Q: What does PBE0@PBE give for rock-salt barium selenide (#225) (+1.5% (001) biaxial strain, out-of-plane dimension fixed)?
A: The calculated E$_g$ (direct) is 3.719 eV.
Measurements on unstrained BaSe (NaCl structure, Fm-3m) find a smallest direct gap of 3.66 eV (2 K, at X).

Task: estimate the PBE+U result for zinc germanium nitride (ZnGeN$_2$) (#166) (+0.5% (0001) biaxial strain).
Answer: calculated E$_g$ (direct) 1.055 eV
In experiments on unstrained ZnGeN2 (Pna21), the band gap is 3.3 eV (approximate value).

Q: What does GW (G0W0@PBE) give for wurtzite beryllium oxide (#186)?
A: The calculated E$_g$ (direct) is 10.48 eV.
In experiments on it, the band gap is 10.63 eV (wurtzite, 77 K, direct).

Task: estimate the HSEsol result for wurtzite cadmium selenide (#186).
Answer: calculated E$_g$ (direct) 1.417 eV
When it is measured, the band gap is 1.7 eV (bulk).

Task: estimate the B3LYP result for In$_3$NP$_2$ (#156).
Answer: calculated E$_g$ (direct) 0.433 eV

Q: What does GW (G0W0@PBE) give for rock-salt barium sulfide (+1% (001) biaxial strain, out-of-plane dimension fixed)?
A: The calculated E$_g$ (direct) is 3.726 eV.
In experiments on unstrained BaS (NaCl type, Fm-3m), the smallest direct gap is 3.94 eV (single crystal, 2 K, direct gap at X point).

Task: estimate the DFT (LDA) result for α-beryllium sulfate (-2.4% (001) biaxial strain).
Answer: calculated E$_g$ (direct) 7.449 eV

Q: What does DFT-PBE give for LiF (Fm-3m)?
A: The calculated E$_g$ (direct) is 8.763 eV.
When it is measured, the band gap is 13.6 eV (NaCl structure).

Q: What does DFT-r2SCAN give for NaNCO (R3m) (at 8 GPa)?
A: The calculated E$_g$ (direct) is 5.414 eV.

Task: estimate the GW (G0W0@LDA) result for ScInGaN$_3$ (#156).
Answer: calculated E$_g$ (direct) 2.755 eV

Q: What does GW (G0W0@PBE) give for ordered Sc$_{0.5}$In$_{0.5}$N (#115)?
A: The calculated E$_g$ (direct) is 2.752 eV.

Q: What does DFT-HSE06 give for Li2CN2 (I4/mmm)?
A: The calculated E$_g$ (direct) is 4.925 eV.

Task: estimate the PBE0 result for cubic diamond (carbon).
Answer: calculated E$_g$ (direct) 7.766 eV
Experimentally, it has a smallest direct gap of 7.3 eV (diamond, 298 K).

Q: What does HSE06@PBE give for antifluorite lithium sulfide?
A: The calculated E$_g$ (direct) is 5.405 eV.

Task: estimate the GLLB-SC result for B$_2$NP (#122) (+1% (110) biaxial strain).
Answer: calculated E$_g$ (direct) 3.555 eV

Task: estimate the DFT-PBEsol result for beryllium telluride (BeTe) (#216) (+2.25% (001) biaxial strain, out-of-plane dimension fixed).
Answer: calculated E$_g$ (direct) 3.415 eV
When unstrained BeTe (zinc blende, F-43m) is measured, the smallest direct gap is 4.1 eV (300 K, optical reflection).